Task: estimate the r2SCAN with semicore states result for an O atom (bonded to 1 In, 1 Ga and 1 Zn at 1.84 to 2.13 Å) (the lower in coupling of 2 such) in amorphous phase of InGaZnO4 (270 K/ps quench) (non-defective cell, melt-quench realization 5) (remark: such values missed their lab check; a learned potential made the glass).
Answer: NQCC C_Q for ¹⁷O 4.97 MHz